We ran RPA@r2SCAN on NbN2F4 (space group P-1) (remark: doubtful: it includes the strain energy of another functional's geometry) and found that its heat of formation is -2.05 eV atom⁻¹.
We ran PBEsol on Ag2CuAl (space group #47) and found that its heat of formation is -0.04 eV atom⁻¹.
We ran r2SCAN on Al4SbAs3 (space group #215) and found that its heat of formation is -0.51 eV atom⁻¹.
When Ni4Se3O (space group #121) is calculated with r2SCAN+rVV10, the heat of formation is -0.29 eV atom⁻¹.
When Rh2IrSb (space group #139) is calculated with SevenNet-l3i5 (machine-learned potential) (remark: doubtful: it relaxed to a cell whose proportions differ from the given one's by over 8%), the heat of formation is -0.06 eV atom⁻¹.
When Sr3OSe2 (space group #164) is calculated with PBEsol, the heat of formation is -2.19 eV atom⁻¹.
When Ti3Ir2CuGa2Al (space group #38) is calculated with SOGGA11, the heat of formation is -0.70 eV atom⁻¹.
When HfPdZn4 (space group #123) is calculated with HSE06 (remark: doubtful: it includes the strain energy of another functional's geometry), the heat of formation is -0.30 eV atom⁻¹.
When LuSc3N2O3 (space group Cm) is calculated with PBEsol, the heat of formation is -2.69 eV atom⁻¹.
When BaNbNO2 (space group #99) is calculated with PBEsol, the heat of formation is -2.40 eV atom⁻¹.
When LaHfPt2Ge2 (space group #164) is calculated with SevenNet-l3i5 (machine-learned potential), the heat of formation is -1.02 eV atom⁻¹.
When Ti6PtIn (space group #200) is calculated with r2SCAN, the heat of formation is -0.42 eV atom⁻¹.
When Sn3C (space group R-3m) is calculated with r2SCAN, the heat of formation is 0.73 eV atom⁻¹.
We ran PET-OMat-S (machine-learned potential) on RuNiSn4 (space group #166) and found that its heat of formation is -0.13 eV atom⁻¹.
We ran r2SCAN on Zr2InN (space group #166) and found that its heat of formation is -1.19 eV atom⁻¹.
When CePdGa6 (space group #123) is calculated with PBEsol, the heat of formation is -0.50 eV atom⁻¹.
When Ca4N2ClI (space group R-3m) is calculated with r2SCAN, the heat of formation is -1.62 eV atom⁻¹.
We ran r2SCAN on In3Ga2As2Bi3 (space group #160) and found that its heat of formation is -0.16 eV atom⁻¹.
When CaIn4Sb2 (space group #12) is calculated with vdW-DF3-opt2, the heat of formation is -0.23 eV atom⁻¹.
When GaAlNAs (space group #31) is calculated with PBEsol, the heat of formation is -0.55 eV atom⁻¹.
We ran vdW-DF2 on Sc2PdAg (space group Fm-3m) and found that its heat of formation is -0.59 eV atom⁻¹.
We ran PBEsol on Pt2CdCu (space group P4/mmm) and found that its heat of formation is -0.22 eV atom⁻¹.
We ran r2SCAN on MoNi (space group #51) and found that its heat of formation is 0.02 eV atom⁻¹.
We ran SOGGA on MgHg2Te3 (space group #119) and found that its heat of formation is -0.32 eV atom⁻¹.
We ran SevenNet-0 (machine-learned potential) on YCO3F (space group #189) and found that its heat of formation is -2.68 eV atom⁻¹.
When NbVSe5 (space group #62) is calculated with vdW-DF2 (remark: doubtful: it includes the strain energy of another functional's geometry), the heat of formation is -0.33 eV atom⁻¹.
We ran rev-vdW-DF2 on Ba3CaIr2Ag2N2 (space group #69) (remark: doubtful: it includes the strain energy of another functional's geometry) and found that its heat of formation is -0.54 eV atom⁻¹.
We ran PBEsol on Zr2PdCu3Al2 (space group #156) and found that its heat of formation is -0.49 eV atom⁻¹.
When LuZr2NbO8 (space group #82) is calculated with LDA (remark: doubtful: it includes the strain energy of another functional's geometry), the heat of formation is -3.63 eV atom⁻¹.
When Ti6InGaN2 (space group Fm-3m) is calculated with r2SCAN, the heat of formation is -1.02 eV atom⁻¹.
When ZrNb2Pt (space group #131) is calculated with rSCAN (remark: doubtful: it includes the strain energy of another functional's geometry), the heat of formation is -0.50 eV atom⁻¹.
We ran r2SCAN-L on InB3N2As2 (space group #156) and found that its heat of formation is 0.12 eV atom⁻¹.